DFT results

compound; system; functional; remark; result
reaction TiNCl* + H* → TiN* + HCl* on N/Ti-terminated TiN(100); -; r²SCAN+rVV10//rev-vdW-DF2; "the same calculation in rev-vdW-DF2 missed its lab check; freeing the products takes more than this barrier; a lower minimum lies just before the saddle; only an estimate, as no saddle converged; a reactant or product has no intact minimum"; barrier height from the separately adsorbed reactants 2.52 eV
neutral Cd atom interacting with a neutral Ba atom in vacuum; lowest electronic state found, relative to the separate atoms; scalar-relativistic LDA; not checked against measurements; "E_int at R = 0.35 Å 9622.8 eV; E_int at R = 0.4 Å 6719.7 eV; E_int at R = 0.45 Å 4840.5 eV; E_int at R = 0.5 Å 3566.7 eV; E_int at R = 0.6 Å 1989.4 eV; E_int at R = 0.7 Å 1164.4 eV"
SiO₂/Si(001) under 1.5% biaxial compressive strain; "Si atom (bonded to 4 O at 1.59 to 1.61 Å; 6.1 Å into the amorphous SiO2 from the interface) in a stack"; DFT-HSE06; one small model of the interface; silicon partial atomic charge (IAO scheme, ground state) 1.86 e
underdense amorphous InGaZnO₄ of density 5.53 g/cm³; "In atom (with a share of the trapped electrons; neighbours O at 2.04, 2.10, 2.29 and 2.37 Å; nearest metal Ga at 2.59 Å; 1.54 Å from the defect) at an O vacancy (charge 0; the missing O was bonded to 3 In and 1 Ga; nearest metals In at 1.5 Å, Ga at 1.8 Å, In at 2.6 Å, In at 2.7 Å and Ga at 3.2 Å)"; HSE06 on r²SCAN geometries; "such values missed their lab check, which had only other elements; a learned potential made the glass; includes a lasting rearrangement of the glass"; "indium-115 quadrupolar coupling C_Q 232 MHz; quadrupolar asymmetry parameter η_Q 0.79"